As measured, CdTe0.2S0.8 (alloy, wurtzite, P63mc) has an optical gap of 2.0 eV (film, direct allowed transition, optical transmission). We ran r²SCAN+rVV10 on ordered CdTe$_{0.2}$S$_{0.8}$ (space group P3m1) and found that its calculated band gap is 0.1 eV.
We ran r2SCAN on TiNiPdSn (space group F$\bar{4}$3m) and found that its nearest neighbours (Ni–Sn) is 2.71 Å, its nearest neighbours (Ti–Ni) is 2.71 Å and its nearest neighbours (Ti–Pd) is 2.71 Å.
When Cs$_{3}$SrHg$_{2}$F$_{9}$ (space group P$\bar{3}$m1) is calculated with r²SCAN+SOC, the valence spin splitting is 0.00 meV, the valence spin splitting coefficient α is 0.00 eV Å, the conduction spin splitting is 0.00 meV and the conduction spin splitting coefficient α is 0.00 eV Å.
We ran r2SCAN on Ta$_{3}$SbS$_{8}$ (space group P6$_{3}$mc) and found that its resistivity times mean free path along worst axis is 390 ×10⁻¹⁶ Ω m².
We ran r²SCAN+U on EuUO$_{3}$ (space group Pnma) and found that its nearest neighbours (U–O) is 2.26 Å and its nearest neighbours (Eu–O) is 2.43 Å.
When Mg$_{2}$CrPd$_{8}$ (space group C2/m) is calculated with r2SCAN, the largest spin moment within a sphere is 3.40 μB.
We ran r2SCAN on Hf$_{2}$MnGa$_{6}$ (space group C2/m) and found that its mean Bader charge (Hf) is 1.43 e, its mean Bader charge (Mn) is 0.14 e and its mean Bader charge (Ga) is -0.50 e.
When Cs3Zn2CoF9 (space group R-3m) is calculated with HSE06, the sizes of the largest moments within atomic spheres (Co) is 2.64 μB.
We ran r2SCAN on Pd$_{9}$Bi$_{2}$Te (space group P4/mmm) and found that its interband ε2 (3 eV) is 12 and its interband ε2 (5 eV) is 7.2.
When Pb$_{3}$Se$_{2}$I$_{2}$ (space group C2/m) is calculated with r²SCAN+rVV10, the volume is 36 Å³ per atom.
When Li6NiCo(CO3)2(PO4)2 (space group Pm) is calculated with HSE06, the sizes of the largest moments within atomic spheres (Co) is 2.60 μB and the sizes of the largest moments within atomic spheres (Ni) is 1.72 μB.
When Y$_{4}$ZnTe$_{3}$ (space group Cmmm) is calculated with r²SCAN+rVV10, the electrons per atom (filled shells, Te 5p) is 4.5 and the band centre from the Fermi level (filled shells, Te 5p) is -4.09 eV.